Computed values

compound	symmetry	system	method	volume [Å³/atom]
Mo20P13	#174	without spin polarization	r2SCAN+rVV10	14
I2O5	#14	-	r2SCANh	16